Calculated properties

TiSiC$_{2}$ in P3m1, (11$\bar{2}$0) facet, 6.4 Å film by DFT (PBE) => mean nearest-neighbor separation 1.890 Å, vertical distance between the film's topmost and bottommost nuclei 5.061 Å, shortest interatomic distance d$_{min}$ 1.794 Å
Nb2GeSe in Imm2, (100) surface, 3.4 Å film by DFT (PBE) => mean nearest-neighbor separation 2.578 Å, vertical distance between the film's topmost and bottommost nuclei 4.708 Å, shortest interatomic distance d$_{min}$ 2.520 Å